Calculated properties

H/Si(111) (initially one H atop each surface Si) with 1.7 × 10¹⁴ cm⁻² of added HCl, recoil ejection of Cl from the surface, 1.15 nm² slab at 0 K, Cl launched along the outward normal from 0.26 Å below the top atom, 1 bond to substrate Si by r2SCAN molecular dynamics (remark: not checked against measurements) -> estimated residual outward kinetic energy of Cl after escape, for a recoil energy of 4.911 eV 0.16 eV, estimated residual outward kinetic energy of Cl after escape, for a recoil energy of 6.12 eV 1.55 eV